First-principles data

## a-InGaZnO₄ at a low density of 5.24 g/cm³, In atom (neighbours O at 2.10, 2.15, 2.18, 2.26 and 2.30 Å; H at 1.86 Å; nearest metal Ga at 3.00 Å; 1.86 Å from the defect) at interstitial H (charge -1; as H on metal; nearest metals In at 1.9 Å, In at 2.1 Å, Ga at 3.1 Å, Ga at 3.1 Å and Zn at 3.4 Å)
HSE06 on r²SCAN geometries results
remark: such values missed their lab check, which had only other elements; a learned potential made the glass; usually not the lowest form at this charge
indium-115 quadrupolar coupling C_Q: 245 MHz
quadrupolar asymmetry: 0.13